Computed values

Ca and Ti co-doped wurtzite AlN (12.5% and 12.5% of cation sites, respectively), fully relaxed, single Al36Ca6Ti6N48 SQS, single domain
functional: HSE06
remark: not checked against measurements
elastic stiffness C11: 312 GPa
elastic stiffness C12: 140 GPa
elastic stiffness C13: 115 GPa
elastic stiffness C33: 266 GPa
elastic stiffness C44: 96 GPa

CO(ads) → C(ads) + O(ads) on Co(0001)
functional: harmonic transition-state theory on rev-vdW-DF2
remark: this method missed its lab check on barriers
log10 kf(200 °C) in s⁻¹: -11.9
log10 kf(300 °C) in s⁻¹: -7.7
log10 kf(400 °C) in s⁻¹: -4.8
log10 kb (s⁻¹ per site, unit coverages) at 300 °C: -1.8
log10 of the reaction probability per incident gas molecule at 300 °C: -8.1

bare Cu(111) slab, surface Cu atom (bonded to 9 Cu, and to O of the adsorbate; 0.1 Å above the adsorbate-free surface's top heavy atom) beside intact adsorbed MeCHO, surface coverage 1.14 nm⁻²
functional: PBEsol ΔSCF on r2SCAN+rVV10 geometries
Cu 2p3/2 core-electron binding energy (CEBE) from EF on a scale anchored to one measured line: 932.45 eV
Cu 2p3/2 CLS relative to the substrate component: -0.36 eV

Dy-doped α-PbO2-type TiO2 (2 Dy_Ti + 1 V_O per 8 f.u.), most stable configuration found, fully relaxed cell, P1 symmetry
functional: r2SCAN+rVV10
remark: not checked against measurements; the α-PbO2-type cell is probably only metastable; the α-PbO2-type cell is partly reconstructed; the α-PbO2-type cell's phonons weren't tested
mean distance between titanium and its coordinating neighbours: 1.919 Å
effective coordination number (ECoN) of Ti: 5.1
mean distance between dysprosium and its coordinating neighbours: 2.299 Å
effective coordination number (ECoN) of Dy: 6.8

isolated neutral N–I diatomic system, most stable electronic state found, E = 0 for the dissociated atoms
functional: scalar-relativistic LDA
remark: not checked against measurements
potential energy of interaction with the atoms 1.8 Å apart: -3.067 eV
potential energy of interaction with the atoms 2 Å apart: -3.247 eV

monoclinic HfO2, lanthanum-for-hafnium substitution (La_Hf), charge 0, spin 1/2, about C1 symmetry, nucleus: La with 7 O at 2.24 to 2.44 Å, part of the defect, 2.36 Å from the atom with the most spin
functional: r2SCAN on HSE06 geometries
spin-up minus spin-down electron count in the atom's Voronoi cell: 0.025 electrons

Mo(110) (clean surface), reaction Ru(tmm)(CO)3 → C7H5O3Ru* + H* (by C-H scission; Ru(tmm)(CO)3 = tricarbonyl(trimethylenemethane)ruthenium), in-plane cell area 1.12 nm²
functional: rev-vdW-DF2//r2SCAN+rVV10
remark: not checked against measurements
ΔE, separated reactants → adsorbed products: -5.43 eV

isolated Sb atom on defective free-standing ML 1H-WS2 (one V_S, upper S sublayer), adsorbed from above
functional: r2SCAN+rVV10
remark: this method missed its lab check
height relative to the layer mid-plane (negative below): 2.08 Å

amorphous SiO2 with 4.1 Si-CH3 per nm², recoil ejection of CH3 from the surface, recoil: 4.993 eV to whole CH3, direction: outward normal, surface attachment: 1 C-Si bond, depth of group's C below highest atom: 0.82 Å, cell: 1.45 nm², temperature: 0 K, one trajectory
functional: r2SCAN molecular dynamics
remark: a learned potential made the glass
maximum restoring force on CH3: 3.46 eV/Å
outward normal displacement Δz of CH3 at the force maximum: 0.600 Å
CH3 exit angle relative to the normal as it clears the surface: 35 °
parallel kinetic energy E∥ of CH3 on clearing the surface: 0.17 eV
kinetic energy of CH3 in its center-of-mass frame as it clears the surface: 0.00 eV
slab kinetic energy at the moment of CH3 escape: 0.29 eV

cerium-doped Hf0.5Zr0.5O2 in the polar Pca2_1 phase, Ce on 3.12% of cation sites, fully relaxed, one Zr16Hf15CeO64 special quasirandom structure (SQS), single-domain, x_1 along the long axis and x_3 along P, with P referenced to fluorite
functional: LDA
remark: not checked against measurements
piezoelectric coefficient e33: -1.69 C/m²
piezoelectric coefficient e31: -1.21 C/m²
piezoelectric coefficient e32: -1.54 C/m²
piezoelectric coefficient e15: -0.15 C/m²
piezoelectric coefficient e24: 0.75 C/m²

substrate-free 1L-GaSe with one adsorbed Bi atom
functional: dielectric-dependent range-separated hybrid r2SCAN
remark: a charge is only barely stable
thermodynamically stable charge state with the Fermi level at mid-gap: 0.00 e
q_max (stable charge states): 1 e
most negative thermodynamically stable charge: -1 e

Mn replacing Si at the coincidence-lattice interface between Si-terminated CoSi2(111) and β-Si3N4(0001), 1 solute per 0.49 nm², 4:1 surface unit cell match, twist angle 0°, Si3N4 strain -1.2% and -1.2%
functional: r²SCAN
remark: not checked against measurements; an idealized interface, with no sites tried inside the Si3N4
E_seg at the most stable segregation site, relative to a substitutional site in bulk CoSi2 (negative if bound): -0.20 eV

RhSi (#198), V_Rh–V_Si complex
functional: PBEsol
remark: not checked against measurements
complex binding energy (energy released on pairing) for Si vacancy and Rh vacancy: 0.16 eV

wurtzite-type Al0.75Sc0.25N with lanthanum substituted on 16.7% of the cation sites, fully relaxed, one Al28Sc12La8N48 SQS, uniform switching through the layered hexagonal (P6_3/mmc) structure
functional: r2SCAN+rVV10
average displacement of the anions with respect to the cations: 1.117 Å
effective charge of an anion over its travel: -2.97 e

wurtzite BeO (P63mc), C on Be's site
functional: DD-RSH-CAM
highest thermodynamically stable charge state: 2 e
minimum stable charge q_min: -4 e

amorphous In-Ga-Zn-O (In:Ga:Zn = 1:1:4), H atom (neighbours Zn at 1.64 Å (which has 3 O), Zn at 1.73 Å (3 O); nearest O at 2.80 and 2.86 Å) at an O vacancy holding one H (charge +1; as H on metal; the missing O was bonded to 4 Zn; nearest metals Zn at 2.1 Å, Zn at 2.3 Å, Zn at 2.4 Å, Zn at 2.6 Å and Zn at 3.3 Å)
functional: HSE06 on r2SCAN geometries
remark: such values missed their lab check, which had only other elements; a learned potential made the glass; includes a lasting rearrangement of the glass
quadrupolar coupling C_Q(²H): 0.058 MHz
electric field gradient asymmetry parameter: 0.51

aqueous [Mn(C4H4O6)(H2O)3], octahedral, sextet, ligand bound by 1 alcohol OH and 2 carboxyl O, protonated at alcohol O and coordinated alcohol O; ligand, in any protonation state: L-tartrate
functional: ωB97M-V/SMD//B3LYP-D4 with 12 explicit outer waters
net IAO charge on the outer-sphere waters: 0.01 e

TiO2(101) (anatase, clean surface), ordered monolayer of the phosphonic acid C8H19O3P (R-PO(OH)2 → RPO3H* + H*, R = octyl, H* on a surface anion), packing density 2.58 molecules/nm², 1 per supercell
functional: rev-vdW-DF2
remark: this kind of calculation missed its lab check; such changes were mostly too negative
work function shift ΔΦ on coating (vacuum-level step, excluding band bending): -1.35 eV

rock-salt TiN, palladium-for-titanium substitution (Pd_Ti)
functional: PBEsol
remark: not checked against measurements
hydrostatic strain-induced shift in formation energy at ΔV/V = -1.5%: 139 meV
hydrostatic strain-induced shift in formation energy at ΔV/V = +1.5%: -137 meV
ΔEf at -2% biaxial strain in the (001) plane, lowest-energy defect orientation: 191 meV
ΔEf at +2% biaxial strain in the (001) plane, lowest-energy defect orientation: -354 meV
strain-induced shift in formation energy for the lowest-energy defect orientation, uniaxial stress along [100], -1% strain: 43 meV
strain-induced shift in formation energy for the lowest-energy defect orientation, uniaxial stress along [100], +1% strain: -95 meV

amorphous gallium zinc oxide with an atomic Ga:Zn ratio of 1:5, Zn atom (bonded to 4 O; 3.40 Å from the defect) at an O vacancy holding one H (charge +1; as H on metal; the missing O was bonded to 1 Ga and 3 Zn; nearest metals Zn at 1.5 Å, Zn at 2.1 Å, Zn at 2.1 Å, Ga at 2.4 Å and Zn at 3.4 Å)
functional: r²SCAN
remark: such values missed their lab check; a learned potential made the glass
⁶⁷Zn C_Q: 25.1 MHz
electric field gradient asymmetry parameter: 0.77

distorted, bare (100) slab of cubic TaN, S atom (bonded to H and C, and to Ta of the surface) of intact adsorbed EtSH, surface coverage 0.65 nm⁻²
functional: RPBE ΔSCF on r2SCAN+rVV10 geometries
remark: not checked against measurements; the thin slab distorts; the surface is metastable, as it has a lower form; the slab is probably too thin, so it may be 0.4 eV off
core-level S 2p3/2 binding-energy shift (relative to S bonded to H and C in gaseous EtSH, after adding the adsorbate-free surface's work function): -1.79 eV

gas-phase dissociative ionization e⁻ + Si(NHSiMe3) → Si⁺ + NHSiMe3 + 2 e⁻
functional: B2GP-PLYP-D3(BJ)//ωB97X-D3(BJ)
remark: not checked against measurements
thermodynamic threshold energy at 0 K: 12.62 eV

(0001)-oriented wurtzite AlN between short-circuited nitrogen-terminated TiN(111) electrodes, sharp-interface monodomain model, 8 cation planes, TiN (NaCl prototype, Fm-3m) strained to the film's in-plane cell
functional: TASK on r2SCAN+rVV10 geometries
remark: not checked against measurements; an electrode reconstructed; sensitive to the k-mesh
out-of-plane electric field in the film (negative when opposite to the polarization): 3.0 MV/cm

reaction Ti(CH3CH(CH3)O)2* → Ti(CH3CH(CH3)O)(CH3C(CH3)O)* + H* on Si-terminated C54-TiSi2(111)
functional: r2SCAN+rVV10//rev-vdW-DF2
remark: this method puts whole depositions too far uphill
reaction energy E_rxn, non-interacting separate adsorbates: 0.43 eV

indium-doped ZrO2, monoclinic P21/c polymorph, 6.25% cation-site substitution, 1.56% of O sites vacant as compensation, stress-free, Zr30In2O63 SQS supercell, one configuration
functional: PBEsol
remark: not checked against measurements
calculated bandgap energy (counting any defect levels): 3.33 eV

Ag (#225), boron at an interstitial site (B_i)
functional: r2SCAN + defect scattering theory
dilute-limit defect resistivity per at.%: 6.34 μΩ cm per at.%

amorphous In-Ga-Zn oxide (In:Ga:Zn = 2:1:1), O atom (bonded to 2 In and 2 Zn; to 2 In and 1 Zn without the defect; 2.94 Å from the defect) at an O vacancy (charge 0; the missing O was bonded to 2 In and 1 Ga; nearest metals Ga at 1.6 Å, In at 1.9 Å, In at 2.6 Å, Zn at 2.7 Å and Zn at 2.9 Å)
functional: LAK on r2SCAN geometries
remark: such values missed their lab check; a learned potential made the glass
¹⁷O quadrupolar coupling constant C_Q: 2.82 MHz

clean alpha-Al2O3 (0001), ordered monolayer of the carboxylic acid C13H26O2 (R-COOH → RCOO* + H*, R = dodecyl, H* on a surface anion), packing density 5.11 molecules/nm², 1 per supercell
functional: rev-vdW-DF2
number of gauche torsions along the tails, Ng: 0 per cell
average number of bonds formed with the substrate: 1 per molecule
adsorbate–surface O–Al bond length: 1.79 Å

glassy AlOF, reaction Al* + 3 F* + 3 SiBr4(g) → Al vacancy + AlBr3(g) + 3 SiFBr3(g) at a top Al atom (originally bonded to 4 F and 2 O), 1.39 nm² supercell with the surface rebuilt
functional: ωB97M-V//r2SCAN+rVV10
remark: r2SCAN+rVV10 missed its lab check on which materials etch; one site of one small amorphous model
ΔE_overall per atom removed: 4.45 eV

wurtzite GaN (P63mc), O on N's site next to a vacancy of Ga, charge 0, spin 1, about Cs symmetry, nucleus: Ga with 4 N at 1.92 to 1.95 Å, 1.92 Å from the atom with the most spin, mean of 2 alike, the lower in isotropic coupling's size of 2 such
functional: DD-PBE0 on HSE06 geometries
remark: the ground state is unsure; the isotropic part lacks core polarization
gallium-69 contact hyperfine constant: -47.9 MHz
Ga-69 dipolar hyperfine constant A_dip (A∥ = A_iso + 2A_dip): 0.34 MHz

W(110) (clean surface), reaction Mo(PhEt)2 → C16H19Mo* + H* (by C-H scission; Mo(PhEt)2 = bis(ethylbenzene)molybdenum) at a full inhibitor layer of butylphosphonic acid (bound by BuPO3H2 → PC4H10O3* + ½ H2; 5.4 per nm²), less one molecule per cell,, at a gas pressure of 10 Pa, in a 1.48 nm² simulation cell
functional: transition-state theory on r2SCAN+rVV10
remark: not checked against measurements; an unconfirmed saddle; the reference layer relaxed to a lower form; with estimated vibrations
Arrhenius activation energy of the surface reaction starting from the adsorbed state at 250 °C: 1.95 eV
log10(A / s⁻¹) for the reaction from the adsorbed state at 250 °C: 11.6
log10 of the surface reaction rate constant relative to the adsorbed state, k in s⁻¹, T = 250 °C: -7.1
log10 of the rate constant of the reverse reaction in s⁻¹ at 250 °C: 8.5
log10 γ (γ = reaction probability per collision) at 250 °C: -20.7

3C-SiC (#216), zinc-for-silicon substitution (Zn_Si), most favourable atomic arrangement for each defect charge
functional: HSE06
remark: not checked against measurements
shift of the defect formation energy on -1.5% hydrostatic volume change, q = -2, Fermi level pinned at the valence band maximum: 129 meV
shift of the defect formation energy on +1.5% hydrostatic volume change, q = -2, Fermi level pinned at the valence band maximum: -129 meV
strain-induced change in formation energy of the defect in charge state -2 with the Fermi level at the valence band maximum, most favourable orientation, (001) biaxial strain of -2%: 42 meV
strain-induced change in formation energy of the defect in charge state -2 with the Fermi level at the valence band maximum, most favourable orientation, (001) biaxial strain of +2%: -547 meV
change in defect formation energy at -1% strain under uniaxial stress along [110] for charge state -2, most favorable orientation, Fermi level at the VBM: -80 meV
change in defect formation energy at +1% strain under uniaxial stress along [110] for charge state -2, most favorable orientation, Fermi level at the VBM: -144 meV